GW (G0W0@HSE06) run on MgZnGeSe2S2 in C2, No. 5 finished: computed energy band gap = 3.44 eV
r2SCAN run on KLaS2 in R-3m, No. 166, uniaxial [1-100] strain of +1.5% finished: static dielectric constant κ = 12.2
PBEsol run on Sc3Al2N5 in R-3m, No. 166, +3% (0001) biaxial strain finished: computed energy band gap = 0.38 eV
r²SCAN+D3(BJ) run on BiSc3Se6 in Pm, No. 6 finished: average nearest-neighbor distance at the 6-coordinate Sc site = 2.734 angstrom
RPA@r²SCAN run on LaSc2NC2 in P-3m1, No. 164 (remark: doubtful: it includes the strain energy of another functional's geometry) finished: formation energy = -0.48 eV per atom
r2SCAN run on RbCaAs in P4/nmm finished: computed lowest direct band-gap energy E_dir = 2.006 eV
r2SCAN run on Mg2Lu3In in P-3m1 finished: formation energy = -0.25 eV per atom
SevenNet-0 (machine-learned potential) run on LaIrAl3 in I4mm, No. 107 (remark: doubtful: it relaxed to a cell whose proportions differ from the given one's by over 8%) finished: bulk elastic modulus = 105 GPa
r2SCAN run on YAlN2 in P3m1, +1.5% uniaxial strain along [1-100] finished: E_strain = 1.280 meV per atom, uniaxial stress (+ tensile, − compressive) = 1.967 GPa
rVV10 run on PbO in I4/m, No. 87, [100]–[001] shear strain: +3.6% (remark: without LO-TO splitting) finished: highest-frequency Γ mode without LO–TO splitting = 475 cm-1
r²SCAN+SOC run on Al2In2PAs3 in C2/m, No. 12 finished: density of states within about 0.4 eV of the Fermi energy = 0.386 states/eV per atom, ΔE_mix vs. C2/m In4PAs3 and C2/m Al4PAs3 = 30.23 meV per atom
PBEsol+D4 run on BaLaNO in R3m, No. 160 finished: conduction-band effective mass = 0.77 mₑ
PBEsol run on La3YSb4 in Cmmm, No. 65 finished: bulk elastic modulus = 59 GPa
BEEF-vdW run on breithauptite (NiSb) finished: computed energy band gap = 0.00 eV
HSE06 run on Mg2SiSeS3 in P1, No. 1 finished: conduction-band effective mass = 0.41 mₑ
r²SCAN+D3(BJ) run on ZrSe2I2 in C2/m, No. 12, -1% (001) biaxial strain finished: E_strain = 1.445 meV per atom, ⟨σ_∥⟩ (tension positive) = -0.717 GPa
HISS run on Sr2Cu2HgO2Se2 in I4/mmm finished: computed energy band gap = 0.00 eV
r²SCAN+SOC run on TaNbWRu in P4mm, No. 99 finished: formation energy = -0.27 eV per atom
r2SCAN run on Sc2Zr2Ag in I4/mmm, No. 139 finished: unit-cell parameter a = 3.216 angstrom, lattice parameter c = 21.37 angstrom, ρ = 5.713 g cm⁻³, average nearest-neighbor distance ⟨d_NN⟩ = 3.077 angstrom
r2SCAN run on ε-Co3N, uniaxial [0001] strain of -0.75% finished: density of states within about 0.2 eV of the Fermi energy = 0.925 states/eV per atom, spin polarization near E_F = -67.60 %, largest local magnetic moment (spin contribution) = 1.311 μ_B, E_strain = 0.314 meV per atom, uniaxial stress (+ tensile, − compressive) = -1.458 GPa
HSE06 run on WRh4Al3 in P4/mmm finished: computed energy band gap = 0.00 eV
r²SCAN+D4 run on Mg2ZnO3 in Cmc21 (remark: doubtful: it includes the strain energy of another functional's geometry) finished: ΔE_mix vs. P63mc ZnO and P63mc MgO = -4.147 meV per atom
r²SCAN+rVV10 run on LuInN2 in I41/amd, No. 141 (remark: doubtful: it includes the strain energy of another functional's geometry) finished: formation energy = -1.09 eV per atom
PET-OMAD-S (machine-learned potential) run on Pb3SSe2 in C2/c, No. 15 finished: formation energy = -0.53 eV per atom
PBEsol run on ZrMoZn6 in P4/mmm, No. 123 finished: bulk elastic modulus = 118 GPa
rVV10 run on Hf2SSe3 in P-1, on the lattice of Ti2SSe3 finished: density of states within about 0.4 eV of the Fermi energy = 0.153 states/eV per atom
PBEsol run on Sc4S3O3 in C2, No. 5 finished: lowest Γ-point phonon frequency excluding acoustic modes (imaginary reported as negative) = 53.85 cm-1
PBEsol run on ZnWF6 in P312, No. 149 (remark: doubtful: a missing or small moment may come from starting with too little spin, or none) finished: formation energy = -2.20 eV per atom
PET-MAD-S 1.6 (machine-learned potential) run on Ba4Cu2AsP in P2/m, No. 10 (remark: without LO-TO splitting) finished: highest-frequency Γ mode without LO–TO splitting = 199 cm-1
SevenNet-l3i5 (machine-learned potential) run on NbMo2 in Cmcm, at 4 GPa finished: volume per atom = 16.3 Å³/atom
HSE06 run on Ti3Ta3Al2C4 in P-3m1, No. 164 finished: density of states within about 0.4 eV of the Fermi energy = 0.244 states/eV per atom
MACE-MPA-0 (machine-learned potential) run on Hg2Zn2SSe3 in R3m, No. 160 finished: bulk elastic modulus = 48 GPa